CaI6Sr2 (space group P-62m) by r2SCAN+D3(BJ)-ATM (remark: doubtful: the cell and its end members may not have kept one structure) → SrI2–CaI2 mixing energy (P-62m endmembers as reference) -9.398 meV per atom